First-principles data

Q: What does GGA-PBEsol give for the band of the O-C stretch of CH3 bonded to O (the higher in wavenumber of 2 such; 2 modes per cell) at the reacting site after the step Hf-O-H* + Ti(OMe)4 → Hf-O-Ti(OMe)3* + MeOH (earlier: HfCl4 binds at O-H and loses Cl as HCl, then H2O replaces the grafted group's Cl with OH, releasing HCl (three times)) on hydroxylated α-cristobalite SiO2(101) (single silanols, 4.9 OH/nm²) (1.6 nm² supercell) (remark: not checked against measurements; the product may have lower forms; rough, from few k-points)?
A: The infrared band strength per cell, summed over the two in-plane axes is 560 km/mol.

Q: What does GGA-PBEsol give for the band of the Si-H stretch of SiH bonded to three Si (2 modes per cell) at the reacting site after the step SnH4(g) → SnH3* + H* (at two bonded surface atoms (bare Si and bare Si)) on otherwise H-covered Si(110) (1.3 nm² cell) (remark: not checked against measurements; the product may have lower forms; rough, from few k-points)?
A: The infrared band strength per cell, summed over the two in-plane axes is 140 km/mol.